DFT results

gaseous GaCl3(OMe2)⁺, doublet, cation of: trichloro(dimethyl ether)gallium
functional: ωB97X-D3(BJ)
shortest distance from the central gallium atom to a ligand chlorine atom: 2.078 Å
longest centre–ligand distance r_max(Ga–Cl): 2.218 Å
r(Ga-O): 1.914 Å
θ_min(Cl–Ga–Cl): 74 °
largest chlorine–gallium–chlorine bond angle: 127 °
smallest Cl–Ga–O bond angle: 106 °

gaseous [GaCl2(OAc)]2
functional: PBE0-D3(BJ)
shortest Ga-Cl bond in the coordination sphere of the central atom: 2.117 Å
upper end of the range of central Ga to ligand Cl distances: 2.135 Å
shortest Ga-O bond in the coordination sphere of the central atom: 1.895 Å
upper end of the range of central Ga to ligand O distances: 1.905 Å
q_IAO of the central Ga: 0.96 e
Bader charge of the central Ga atom: 1.82 e

gaseous GaCl3(AsH3)⁻, doublet, in loosely held pieces, anion of: (arsine)trichlorogallium
functional: ωB97X-D3(BJ)
smallest Ga–Cl separation: 2.253 Å
r(Ga-As): 4.359 Å

gaseous GaCl3(NH3)⁺, doublet, cation of: amminetrichlorogallium
functional: ωB97X-D3(BJ)
shortest distance from the central gallium atom to a ligand chlorine atom: 2.079 Å
longest centre–ligand distance r_max(Ga–Cl): 2.219 Å
r(Ga-N): 2.009 Å
θ_min(Cl–Ga–Cl): 74 °
largest chlorine–gallium–chlorine bond angle: 128 °
smallest Cl–Ga–N bond angle: 106 °

gaseous GaCl3(SMe2)⁻, doublet, in loosely held pieces, anion of: trichloro(dimethyl sulfide)gallium
functional: ωB97X-D3(BJ)
smallest Ga–Cl separation: 2.253 Å
r(Ga-S): 5.311 Å

gaseous GaCl3(C2H4)⁺, doublet, in loosely held pieces, cation of: trichloro(ethylene)gallium
functional: ωB97X-D3(BJ)
remark: DFT may falsely share the charge between the ion's pieces
smallest Ga–Cl separation: 2.066 Å
smallest Ga–C separation: 3.645 Å